DFT results

| crystal | space group | case | functional | result |
|---|---|---|---|---|
| PtTe | R-3m | -2.4% [1-100] uniaxial strain | r2SCAN+rVV10 | D(E) averaged from about 0.2 eV below to about 0.2 eV above E_F 0.444 states/eV per atom; Fermi velocity averaged over the Fermi surface 8.245 10⁵ m/s |
| MoN3NbZr | P3m1 | - | DFT-HSE06 | D(E) averaged from about 0.2 eV below to about 0.2 eV above E_F 0.433 states/eV per atom; modulus of rigidity (Hill average) 113.8 GPa; Young's modulus (Voigt–Reuss–Hill average) 305.5 GPa; elastic tensor component C11 484.4 GPa; elastic tensor component C12 208.6 GPa; elastic tensor component C13 267.0 GPa |
| AgAlCuPt | P4_2/mmc | - | DFT-PBEsol | D(E) averaged from about 0.2 eV below to about 0.2 eV above E_F 0.395 states/eV per atom; modulus of rigidity (Hill average) 45.22 GPa; Young's modulus (Voigt–Reuss–Hill average) 124.7 GPa; elastic tensor component C11 227.2 GPa; elastic tensor component C12 120.0 GPa; elastic tensor component C13 164.0 GPa |
| AgSi3Sr | I4mm | -1.2% biaxial strain parallel to (110) | r2SCAN-L | D(E) averaged from about 0.2 eV below to about 0.2 eV above E_F 0.249 states/eV per atom; strain energy E_s 1.967 meV atom⁻¹; ⟨σ_∥⟩ (tension positive) -1.282 GPa |
| MoNbP3V | R3 | -0.8% biaxial strain parallel to (0001) | DFT-r2SCAN | D(E) averaged from about 0.2 eV below to about 0.2 eV above E_F 0.492 states/eV per atom; strain energy E_s 1.744 meV atom⁻¹; ⟨σ_∥⟩ (tension positive) -2.271 GPa |
| IrRu3 | Pmm2 | - | r2SCAN+rVV10 | D(E) averaged from about 0.2 eV below to about 0.2 eV above E_F 0.766 states/eV per atom; Fermi velocity averaged over the Fermi surface 6.129 10⁵ m/s; direction-averaged Drude plasma frequency 8.344 eV; bulk resistivity × MFP, directional mean 4.984 10⁻¹⁶ Ω m² |
| C2TiV | P-6m2 | - | DFT-r2SCAN | D(E) averaged from about 0.2 eV below to about 0.2 eV above E_F 0.342 states/eV per atom; Fermi velocity averaged over the Fermi surface 4.518 10⁵ m/s |
| NbRuB | P-62m | - | DFT-PBEsol | D(E) averaged from about 0.2 eV below to about 0.2 eV above E_F 0.631 states/eV per atom; modulus of rigidity (Hill average) 154.0 GPa; Young's modulus (Voigt–Reuss–Hill average) 393.8 GPa; elastic tensor component C11 507.2 GPa; elastic tensor component C12 179.7 GPa; elastic tensor component C13 229.6 GPa |